Computed values

Crystal & Symmetry & Case & observed & Theory & Remark & Result \\
\hline
Ge (germanium) & - & - & bulk modulus 77.2 GPa (diamond, 298 K) & PET-MAD-S 1.6 (machine-learned potential) & - & B$_{0}$ 60 GPa \\
Mg$_{5}$HgSe$_{5}$Te & P3m1 & - & - & PET-OMat-S (machine-learned potential) & - & shear modulus (VRH average) 14.06 GPa; VRH Young's modulus 37.95 GPa; elastic modulus C$_{11}$ 62.84 GPa; elastic modulus C$_{12}$ 35.10 GPa; elastic modulus C$_{13}$ 29.36 GPa; elastic modulus C$_{33}$ 65.46 GPa \\
ordered Mo$_{0.25}$W$_{0.75}$S$_{2}$ & Pmm2 & - & - & PBE+D3(BJ) & - & average volume per atom 17 Å³/atom \\
Bi2Te3 & R-3m & - & band gap 0.15 eV (tellurobismuthite) & PBE0@PBE & - & calculated VBM–CBM gap 1.0 eV \\
ordered In$_{0.25}$Al$_{0.75}$As$_{0.75}$Sb$_{0.25}$ & Ima2 & on the lattice of GaAl3As3Sb & - & DFT-PBE & - & m$_{h}$* (harmonic average over directions) 0.245 mₑ \\
Mn2SiO4 & Fd-3m & - & - & PET-OMat-S (machine-learned potential) & not the ground state; without LO-TO splitting & ω$_{max}$(Γ) 782 cm^-1 \\
InN & F-43m & - & band gap 0.61 eV (zincblende, direct) & hybrid DFT (HSE06) & - & calculated VBM–CBM gap 0.4 eV \\
MoCoP2 & P-3m1 & - & - & MACE-MPA-0 (machine-learned potential) & without LO-TO splitting & ω$_{max}$(Γ) 360 cm^-1 \\
Al$_{3}$As$_{2}$PO$_{12}$ & C2 & - & - & HSEsol & - & calculated VBM–CBM gap 5.9 eV \\
AlGaO$_{3}$ & R3c & +3.6% biaxial strain in the (0001) plane, other dimensions held & - & DFT-PBE & - & m$_{h}$* (harmonic average over directions) 1.877 mₑ; E$_{strained}$ − E$_{unstrained}$ 39.96 meV/atom; ⟨σ$_{∥}$⟩ (tension positive) 17.57 GPa \\
A-lanthanum(III) oxide & - & - & band gap 6.0 eV (approximate) & DFT-PBEsol & - & calculated VBM–CBM gap 3.8 eV \\
ZnPbO$_{2}$ & P4mm & +2% uniaxial strain along [100] & - & optB88-vdW & - & E$_{strained}$ − E$_{unstrained}$ -0.343 meV/atom; uniaxial stress σ (positive in tension) -0.185 GPa \\